Computed values

orthorhombic ScSi(010)/tetragonal PdSe(100) by r²SCAN+rVV10 (remark: this method failed a lab check: work of separation) => work of separation (WoS) 2.72 J/m^2
orthorhombic GdScO₃(001)/cubic InSb(110) by r²SCAN+rVV10 => work of separation (WoS) 0.637 J/m^2, shortest nearest-neighbour distance across the interface 2.20 angstrom, potential step due to the interface dipole -0.982 eV